DFT results

Crystal & Symmetry & System & Theory & Remark & Result \\
\hline
alpha-cristobalite SiO$_2$ (101) surface carrying 4.9 × 10¹⁴ single silanols/cm² & - & band of the O-H stretch of weakly hydrogen-bonded OH bonded to Si (the higher in wavenumber of 2 such; 3 modes per cell) at the reacting site before the step O-H* + MoCl5 → O-MoCl4* + HCl, A$_{cell}$ = 1.6 nm² & PBEsol & such values missed their lab check in r2SCAN+rVV10 & harmonic freq. (intensity-weighted avg.) 3588 cm^-1 \\
hydroxylated (-111) face of monoclinic-phase HfO$_2$ with singly coordinated OH at 2.3 nm⁻² and bridging OH at 2.3 nm⁻² & - & band of the Hf-O stretch of O bonded to three Hf and Si (mixed with the skeletal bend at Si bonded to two Cl, two O and Si; one mode per cell) at the reacting site after the step O-H* + Si2Cl6 → O-Si(SiCl3)Cl2* + HCl (SiCl3 = trichlorosilyl), A$_{cell}$ = 1.3 nm² & rev-vdW-DF2 & such values missed their lab check in r2SCAN+rVV10; the product may have lower forms; less sure, as it couples to atoms that were held & band position (harmonic approximation) 439 cm^-1 \\
adsorbate-free Ru(0001) & - & band of the rock of CH3 bonded to N (the lower in wavenumber of 2 such; one mode per cell) at the reacting site after the step NMe2* → MeN=CH2* + H* (earlier: NMe2 is adsorbed alone), A$_{cell}$ = 1.0 nm² & PBEsol & such values missed their lab check in r2SCAN+rVV10; the product may have lower forms & band position (harmonic approximation) 1039 cm^-1 \\
wurtzite GaN & P63mc & As on N's site next to B on Ga's site, charge +4, C1 symmetry, local vibrational mode: the 2nd highest of 5 found about its light atoms & r²SCAN & further local modes may be missing & harmonic wavenumber ν̃ 988 cm^-1; harmonic wavenumber ν̃ after ¹¹B → ¹⁰B isotope substitution of the defect boron atom 1021 cm^-1; harmonic wavenumber after ¹⁴N → ¹⁵N isotope substitution at an N site 1.47 Å from the defect B atom 981 cm^-1 \\
α-Al$_2$O$_3$(0001) (hydroxylated, bridging OH: 15.3 nm⁻²) & - & band of the Al-O stretch of OH bonded to two Al (one mode per cell) at the reacting site after the step O-H* + SiMe2(NMe2)2 → O-SiMe2(NMe2)* + HNMe2, A$_{cell}$ = 1.4 nm² & rev-vdW-DF2 & such values missed their lab check in r2SCAN+rVV10; the product may have lower forms; less sure, as it couples to atoms that were held & band position (harmonic approximation) 644 cm^-1 \\
pristine Si(100) in the p(2×2) asymmetric-dimer structure & - & band of the antisymmetric N-C stretch of CH3 bonded to N (mixed with the rock of CH3 bonded to N; the 2nd highest in wavenumber of 3 such; one mode per cell) at the reacting site after the step HfCp(NMe2)3 → Hf(C5H5)(NMe2)2* + NMe2*, A$_{cell}$ = 1.2 nm² & rev-vdW-DF2 & the product may have lower forms & band position (harmonic approximation) 1120 cm^-1 \\
amorphous InGaZnO$_4$ slab bearing 6.9 OH per square nanometer of surface & - & band of the O-H stretch of OH bonded to Ga and Mo (one mode per cell) at the reacting site before the step O-MoO2Cl* + H2O → O-MoO2(OH)* + HCl (earlier: MoO2Cl2 binds at O-H and loses Cl as HCl), A$_{cell}$ = 1.2 nm² & PBEsol & such values missed their lab check in r2SCAN+rVV10; one small patch, and a learned potential made the glass & band position (harmonic approximation) 3706 cm^-1 \\
β-Si3N4(0001) with 6.0 NH2 and 6.0 NH per nm² & - & band of the torsion of NH2 bonded to Hf (mixed with the wag of NH2 bonded to Hf; rock of NH2 bonded to Hf; one mode per cell) at the reacting site after the step N-Hf(NH2)(NEtMe)2* + NH3 → N-Hf(NH2)2(NEtMe)* + HNEtMe (earlier: Hf(NEtMe)4 binds at N-H and loses NEtMe as HNEtMe, then NH3 replaces the grafted group's NEtMe with NH2, releasing HNEtMe), 1.5 nm² cell & rev-vdW-DF2 & such values missed their lab check in r2SCAN+rVV10; the product may have lower forms; less sure, as it couples to atoms that were held & band position (harmonic approximation) 444 cm^-1 \\